DFT results

RbFeCr2O8 (space group Pnma)
functional: r2SCAN+U
maximum spin moment within an atomic sphere: 3.99 μ_B
energy difference E_non-AM − E_AM between the most stable non-altermagnetic and altermagnetic orders: -2.5 meV per magnetic atom

ScAlV2O6 (space group P1)
functional: r2SCAN+U
E above hull: 51 meV/atom
volumetric mass density: 4.42 g/cm3

Sc4NBrCl4 (space group C2/m, monoclinic)
functional: r²SCAN
partial DOS of Sc 3d states at E_F per eV and Sc atom: 0.15
partial DOS of N 2p states at E_F per eV and N atom: 0.005
partial DOS of Br 4p states at E_F per eV and Br atom: 0.007
partial DOS of Cl 3p states at E_F per eV and Cl atom: 0.005

Na2CaP2S6·8H2O (space group C2/c, monoclinic)
functional: r2SCAN+rVV10
n(S 3p) per atom summed over filled states: 4.6
sulfur 3p band centre (filled states only, valence band top at zero): -1.60 eV

Sc4Pd3Ga16 (space group P4/mmm, tetragonal)
functional: r²SCAN
absorptive part of the interband relative permittivity at 3 eV: 18
absorptive part of the interband relative permittivity at 5 eV: 8.8

SrSn2Te3 (space group P-3m1, trigonal)
functional: r2SCAN+rVV10
hole effective mass in the ab plane: 0.16 mₑ
hole mass parallel to the c-axis: 0.55 mₑ

Ca2Mn(BO3)2 (space group P-1)
functional: r2SCAN+U
E above hull: 24 meV/atom
volumetric mass density: 3.53 g/cm3

Sr2Ga5Ge3 (space group P-4m2, tetragonal)
functional: r²SCAN
plasma energy ħω_p: 5.41 eV
Fermi velocity v_F (rms): 9.87 ×10⁵ m/s
interconnect figure of merit ρλ: 18.2 ×10⁻¹⁶ Ω m²
ω_p,min: 1.33 eV
Drude plasma energy (maximum over directions): 6.56 eV
figure of merit ρλ along the optimal transport axis: 12.6 ×10⁻¹⁶ Ω m²

TlPbTiBr6 (space group P1, triclinic)
functional: HSE
calculated direct band gap: 2.49 eV
calculated E_g^SOC: 2.44 eV

La3YAs4 (space group Cmmm, orthorhombic)
functional: r2SCAN+rVV10
DOS at E_F: 0.040 per eV per atom

V4Cr3Ru (space group Pmmm, orthorhombic)
functional: r²SCAN
E_form: -0.1 eV per atom

KYGeS4 (space group P21, monoclinic)
functional: r2SCAN+rVV10
n-type DOS effective mass: 2.9 mₑ
N_C (300 K): 1.3e+20 cm⁻³
energy of the next conduction band above the lowest one: 0.29 eV
effective mass of holes: 0.92 mₑ
effective hole mass for density of states calculations: 2.0 mₑ
hole effective density of states (Nv) at 300 K: 7.4e+19 cm⁻³

La2Pd4PtGe3 (space group P-4m2, tetragonal)
functional: r²SCAN
absorptive part of the interband relative permittivity at 3 eV: 8.1
absorptive part of the interband relative permittivity at 5 eV: 7.2

LaPd2GaSi (space group P4/nmm, tetragonal)
functional: r²SCAN
n(La 5d) per atom summed over filled states: 2.1
centroid of the occupied La 5d PDOS (E_F = 0): -2.47 eV
n(La 4f) per atom summed over filled states: 0.2
centroid of the occupied La 4f PDOS (E_F = 0): -1.99 eV
n(Pd 4d) per atom summed over filled states: 9.2
centroid of the occupied Pd 4d PDOS (E_F = 0): -3.67 eV

C6H8CdClO3P (space group C2/c, monoclinic)
functional: r2SCAN+rVV10
b-axis electron effective mass: 1.5 mₑ
effective mass of electrons at an angle of 17° to the crystallographic c axis: 1.8 mₑ
m_e* (17° from a*): 3.9 mₑ

La2Pt4Al3Ge (space group P-4m2)
functional: r²SCAN
calculated energy gap: 0.0 eV